CdNiF$_{6}$ in R$\bar{3}$, no. 148, under uniaxial strain of +1% in the [0001] direction / r²SCAN (remark: doubtful) / electron effective mass m*: 3.83 m_e
MoW$_{3}$O$_{12}$ in Pmmm, no. 47, (010) plane strained biaxially by +1.6% / r²SCAN (remark: doubtful) / electron effective mass m*: 0.26 m_e
Zr3S4Se2, sheet / r²SCAN (remark: doubtful) / electron effective mass m*: 0.43 m_e
Cs2CdPH in P21/m / GGA-PBEsol (remark: doubtful) / electron effective mass m*: 0.43 m_e
In$_{2}$SSe$_{2}$ in Cc, no. 9 / GGA-PBEsol / electron effective mass m*: 0.13 m_e
ZrS$_{2}$O$_{6}$ in P$\bar{3}$m1, no. 164 / LDA / electron effective mass m*: 0.90 m_e
Pb5Se2S2Te in Immm / LDA (remark: doubtful: the gap is so narrow that the bands may be inverted) / electron effective mass m*: 0.13 m_e
PbHg2SSe2 in Cmc21 / HSE12s (remark: doubtful) / electron effective mass m*: 0.87 m_e
SnZrSi$_{2}$O$_{8}$ in I$\bar{4}$, no. 82, (001) plane strained biaxially by -3% / r²SCAN / electron effective mass m*: 0.52 m_e
NaS in Cmce, no. 64 / GLLB-SC / electron effective mass m*: 0.82 m_e
Ga$_{2}$Se$_{2}$Te in I4$_{1}$md, no. 109, (100) plane strained biaxially by +1% / MS2 (remark: doubtful) / electron effective mass m*: 0.42 m_e
Nb2MoO8 in Cmm2 / SCAN / electron effective mass m*: 1.40 m_e
C$_{4}$H$_{10}$Cl$_{2}$N$_{10}$Zn in C2/c, no. 15, under an applied pressure of 4 GPa / r2SCAN+rVV10 (remark: doubtful) / electron effective mass m*: 8.57 m_e
Sn$_{3}$Ge$_{3}$Cl$_{16}$ in P1, no. 1 / r2SCAN+rVV10 / electron effective mass m*: 1.62 m_e
LuScO$_{3}$ in R$\bar{3}$c, no. 167 / GGA-PBEsol / electron effective mass m*: 0.62 m_e
Y3Ta2N5O2 in I4/mmm, at 15 GPa / r²SCAN / electron effective mass m*: 0.15 m_e
MgRb$_{2}$H$_{4}$ in I4/mmm, no. 139 / GGA-PBEsol / electron effective mass m*: 0.42 m_e
BeZrIrAl in F-43m / r²SCAN / electron effective mass m*: 1.31 m_e
HfO$_{2}$ in Pmn2$_{1}$, no. 31, [100]–[010] shear strain: +2.25% / MVS / electron effective mass m*: 1.09 m_e
Cd$_{2}$Sr$_{2}$As$_{3}$ in C2/m, no. 12 / r²SCAN / electron effective mass m*: 0.17 m_e
Ge$_{4}$Sb$_{2}$S$_{7}$ in R$\bar{3}$m, no. 166 / r2SCAN+rVV10 / electron effective mass m*: 0.24 m_e
Y4C3 in I-43d, at 1.5 GPa / mTASK / electron effective mass m*: 0.24 m_e
CrSBr in C2/m, no. 12 / HSE / electron effective mass m*: 0.62 m_e
MgGeO$_{3}$ in P2$_{1}$/m, no. 11, under uniaxial strain of -1.5% in the [010] direction / HSE06+D3 / electron effective mass m*: 0.39 m_e
LuY$_{2}$La$_{3}$O$_{9}$ in P3m1, no. 156 / r²SCAN / electron effective mass m*: 2.17 m_e
HfS2, sheet / GGA-PBEsol / electron effective mass m*: 0.40 m_e
AuCs$_{5}$O$_{2}$Se in P4/mmm, no. 123, keeping the Cs$_{5}$AuO$_{2}$Te lattice / r²SCAN (remark: doubtful) / electron effective mass m*: 1.03 m_e
Pb$_{4}$CdS$_{5}$ in I4/mmm, no. 139, keeping the CdPb$_{4}$Se$_{5}$ lattice / r²SCAN / electron effective mass m*: 0.29 m_e
CdAu$_{2}$GeS$_{4}$ in Pmn2$_{1}$, no. 31, (100) plane strained biaxially by +0.8% / GGA-PBEsol / electron effective mass m*: 0.41 m_e
SnHf$_{2}$SSe$_{5}$ in P3m1, no. 156, (0001) plane strained biaxially by +2% / MGGAC / electron effective mass m*: 0.50 m_e
SnTi$_{2}$BaO$_{6}$ in P4/mmm, no. 123 / rMS-RPBEl (remark: doubtful) / electron effective mass m*: 0.66 m_e
LuScLa$_{2}$O$_{6}$ in Pm, no. 6, keeping the La$_{2}$YLuO$_{6}$ lattice / GGA-PBEsol / electron effective mass m*: 1.59 m_e